Ge at the (101̄3)[12̄10] symmetric tilt grain boundary of hcp Ru, most stable site, one solute atom per 0.67 nm² by DFT (r2SCAN) → d_min(Ge-Ru) at the Ge solute 2.49 Å, Ge solute charge from Bader analysis 0.16 e, Ge solute Voronoi volume 14.3 Å³